Computed values

Within optB88-vdW on rev-vdW-DF2 geometries, an ordered monolayer of the phosphonic acid C4H11O3P (R-PO(OH)2 → RPO3* + H2, R = butyl) on pristine (100) facet of Cu (5.26 molecules per nm², 2 per cell) (remark: not checked against measurements) is found to have an energy change per molecule on reaction of the gas with the uncoated surface (negative if energy is released) of -0.86 eV.
Within BEEF-vdW on rev-vdW-DF2 geometries, an ordered monolayer of the phosphonic acid C4H11O3P (R-PO(OH)2 → RPO3H* + ½ H2, R = butyl) on pristine (0001) facet of Ru (3.97 molecules per nm², 1 per cell) (remark: not checked against measurements) is found to have an energy change per molecule on reaction of the gas with the uncoated surface (negative if energy is released) of -1.71 eV and a work function Φ of the uncoated substrate of 5.23 eV.
Within optB88-vdW on rev-vdW-DF2 geometries, an ordered monolayer of the carboxylic acid C11H5F17O2 (R-COOH → RCOO* + H*, R = 1H,1H,2H,2H-perfluorodecyl, H* on a surface anion) on bare monoclinic HfO2(001) (3.79 molecules per nm², 1 per cell) (remark: not checked against measurements; includes a rearrangement of the surface) is found to have an energy change per molecule on reaction of the gas with the uncoated surface (negative if energy is released) of -3.64 eV.
An ordered monolayer of the carboxylic acid C13H26O2 (R-COOH → RCOO* + ½ H2, R = dodecyl) on pristine (111) facet of Au (3.92 molecules per nm², 2 per cell) was studied in BEEF-vdW on rev-vdW-DF2 geometries (remark: not checked against measurements; without the herringbone reconstruction), where its energy change per molecule on reaction of the gas with the uncoated surface (negative if energy is released) equals -0.02 eV and its work function Φ of the uncoated substrate equals 5.39 eV.
Within BEEF-vdW on rev-vdW-DF2 geometries, an ordered monolayer of the aminosilane C14H16F17NSi (O-H* + R-SiMe2(NMe2) → O-SiMe2R* + HNMe2, R = 1H,1H,2H,2H-perfluorodecyl) on hydroxylated α-Al2O3(0001), with 15.3 bridging OH per nm² (2.04 molecules per nm², 2 per cell) (remark: not checked against measurements) is found to have an energy change per molecule on reaction of the gas with the uncoated surface (negative if energy is released) of -0.88 eV.
An ordered monolayer of the carboxylic acid C7H6O2 (R-COOH → RCOO* + ½ H2, R = phenyl) on pristine (0001) facet of Co (3.81 molecules per nm², 2 per cell) was studied in optB88-vdW on rev-vdW-DF2 geometries (remark: not checked against measurements), where its energy change per molecule on reaction of the gas with the uncoated surface (negative if energy is released) equals -1.56 eV.
Within BEEF-vdW on rev-vdW-DF2 geometries, an ordered monolayer of the thiol C12H10S (R-SH → RS* + ½ H2, R = biphenyl-4-yl) on clean TiN(100) surface (4.48 molecules per nm², 2 per cell) (remark: not checked against measurements) is found to have an energy change per molecule on reaction of the gas with the uncoated surface (negative if energy is released) of -1.10 eV and a work function Φ of the uncoated substrate of 3.14 eV.
An ordered monolayer of the phosphonic acid C11H25O4P (R-PO(OH)2 → RPO3H* + H*, R = 11-hydroxyundecyl, H* on a surface anion) on TiO2(101) (anatase, clean surface) (3.45 molecules per nm², 2 per cell) was studied in BEEF-vdW on rev-vdW-DF2 geometries (remark: not checked against measurements), where its energy change per molecule on reaction of the gas with the uncoated surface (negative if energy is released) equals -2.42 eV.
Within BEEF-vdW on rev-vdW-DF2 geometries, an ordered monolayer of the carboxylic acid C11H5F17O2 (R-COOH → RCOO* + ½ H2, R = 1H,1H,2H,2H-perfluorodecyl) on pristine (110) facet of Mo (3.58 molecules per nm², 1 per cell) (remark: not checked against measurements; a carboxylate has bent over, and binds through its carbon too) is found to have an energy change per molecule on reaction of the gas with the uncoated surface (negative if energy is released) of -2.62 eV.
An ordered monolayer of the amine C6H7N (R-NH2 → RNH2*, R = phenyl) on pristine (110) facet of W (3.54 molecules per nm², 1 per cell) was studied in rev-vdW-DF2 (remark: not checked against measurements), where its energy change per molecule on reaction of the gas with the uncoated surface (negative if energy is released) equals -1.33 eV, its area-normalised energy of reaction between the uncoated substrate and the vapour (negative when exothermic) equals -4.7 eV/nm² and its work function Φ of the uncoated substrate equals 5.07 eV.